formula  case  theory  remark  net Bader charge of the bromine atom in the ground state [e]  net Bader charge of the core-ionized bromine atom, core-hole charge included [e]  adsorbate Bader electron gain in the core-hole state (overstates charge transfer)
clean Co(0001)  Br atom (bonded to 3 Co of the surface; one of 3 alike) of reacted SiBr4 (split into BrSi (on Co) and 3 × Br (on Co)), coverage 1.19 per nm²  r²SCAN on r²SCAN+rVV10 geometries  other products may be lower  -0.44  0.02  0.65